DFT results

## gallium(III) nitride (No. 186), ordered Al-for-Ga substitution (1 per 2 Ga sites), wurtzite-type, uncharged GaAlN2 cell with P3m1 symmetry, Al ordered into full (0001) monolayers, shear plane (10-10), shear direction [-12-10], stress-free in all other components
r²SCAN results
relative change in shear-plane spacing at 1.4% shear strain: 0.0 %
relative change in shear-plane spacing at 3.5% shear strain: 0.1 %
relative change in shear-plane spacing at 7% shear strain: 0.4 %
relative change in shear-plane spacing at 10.5% shear strain: 0.8 %
relative change in shear-plane spacing at 14% shear strain: 1.4 %
relative change in shear-plane spacing at 17.5% shear strain: 2.0 %

## gas-phase dissociative electron attachment e⁻ + Ru(dmbd)(CO)3 → Ru(CO)3⁻ + dmbd, dmbd: 2,3-dimethylbutadiene
r2SCAN-D4//ωB97X-D3(BJ) results
remark: not checked against measurements
reaction threshold energy from thermochemistry at 0 K: 0.84 eV

## amorphous Si3N4, surface groups: 4.3 NH2/nm² + 4.3 NH/nm², reaction N-H* + Hf(OiPr)4 → N-Hf(OiPr)3* + iPrOH (Hf(OiPr)4 = tetraisopropoxohafnium) at a full inhibitor layer of acetylacetone (enol) (bound by Hacac + NH2* → C5H7O2* + NH3; 3.4 per nm²), less one molecule per cell,, A = 1.16 nm² per cell
rev-vdW-DF2//r2SCAN+rVV10 results
remark: not checked against measurements; from a constrained structure, not a true saddle; its edge-sharing tetrahedra may be unusually reactive; one patch of a glass that a learned potential made; the slab has a lower form
saddle-point energy relative to the isolated reactants: 1.86 eV
ΔETS, inhibited minus uninhibited surface, each at its best site: 2.74 eV

## non-crystalline SiO2 with 4.1 surface OH groups per square nanometer, reaction O-H* + Mo(cht)(CO)3 → O-Mo(CO)3(cht·H)* (Mo(cht)(CO)3 = tricarbonyl(cycloheptatriene)molybdenum) at a full inhibitor layer of bis(dimethylamino)dimethylsilane (bound by SiMe2(NMe2)2 + H* → SiC4H12N* + C2H7N; 2.1 per nm²), less one molecule per cell,, A = 1.45 nm² per cell
HSE06-D3(BJ)//r2SCAN+rVV10 results
remark: not checked against measurements; a lower path may exist; one patch of a glass that a learned potential made; the reference layer relaxed to a lower form; the slab has a lower form
saddle-point energy relative to the isolated reactants: 0.78 eV
reaction barrier from the adsorbed state: 1.64 eV
ΔETS, inhibited minus uninhibited surface, each at its best site: 0.80 eV